{"compound": "AlScN₂", "space_group": "#65", "method": "r2SCAN", "remark": "doubtful: the cell and its end members may not have kept one structure", "energy of mixing ΔE_mix (reference states: AlN and ScN, both in space group P42/mnm) [meV/atom]": 87.83}
{"compound": "Sc3AlN4", "space_group": "Amm2", "method": "HISS", "remark": "doubtful: the cell and its end members may not have kept one structure", "energy of mixing ΔE_mix (reference states: AlN and ScN, both in space group P42/mnm) [meV/atom]": 72.51}